Calculated properties

Pd2AuIn4 in C2/m by r²SCAN => compression modulus 89 GPa
Ti₃GaC in Pm3̄m by r²SCAN => compression modulus 164 GPa
LiCuSO4 in I-4 by vdW-DF => compression modulus 46 GPa
Sr₄CuAuSb₂ in P4/mmm, using the Sr₄CuAuBi₂ cell parameters by MACE-MPA-0 (machine-learned potential) => compression modulus 25 GPa
Cr₃Pt in Pm3̄m by SevenNet-l3i5 (machine-learned potential) => compression modulus 261 GPa
Li2SiWO6 in R3 by PBE0+SOC => compression modulus 107 GPa
Nb₃Mo₃Ni₂ in P4mm by r²SCAN => compression modulus 211 GPa
NbCo3Si5 in I-4m2 by PET-OMat-S (machine-learned potential) => compression modulus 168 GPa
beta-cristobalite-like CO₂ by Hartree-Fock => compression modulus 189 GPa; vs lab value: bulk modulus 114 GPa (V (partially collapsed β-cristobalite), EOS fit to data up to 120 GPa, XRD equation of state)
Au2GaSe3 in Cc by MACE-MPA-0 (machine-learned potential) => compression modulus 36 GPa
Ba₂Au₄GaGe₃ in P4̄m2 by MACE-MPA-0 (machine-learned potential) => compression modulus 66 GPa
Ti₇Ni in Im3̄m by GGA-PBEsol => compression modulus 123 GPa
CsGeBiI6 in P312 by HISS => compression modulus 9 GPa
BeCdGeO₄ in I4̄ by GGA-PBEsol => compression modulus 102 GPa
TaMoW₆ in Cmmm by HSE06 => compression modulus 309 GPa
RuNi₃Co₃Al in R3m by SevenNet-0 (machine-learned potential) => compression modulus 174 GPa
Pb₃Ge₂O₇ in R3̄c by GGA-PBEsol => compression modulus 23 GPa
Zn₂HfSiO₆ in R3 by GGA-PBEsol (remark: doubtful: two programs disagree under PBEsol) => compression modulus 221 GPa
Nb₂MoAl₇Co in Cm by r²SCAN => compression modulus 148 GPa
Y₃Co₃Sn in Cmcm by r²SCAN => compression modulus 78 GPa
HfZr₄Hg in P4/mmm, using the HfZr₄Zn cell parameters by GGA-PBEsol => compression modulus 122 GPa
InMgTiCl6 in P312, on the lattice of InCdTiCl6 by GGA-PBEsol => compression modulus 17 GPa
HfIr6Sn in Amm2 by PET-MAD-S 1.6 (machine-learned potential) => compression modulus 255 GPa
Ba₃SiO in Pm3̄m by LDA => compression modulus 49 GPa